Simulation summary

We ran vdW-DF3-opt1 on Hf2PtS4Se2 [P3m1] and found that its electron band mass is 0.58 m₀.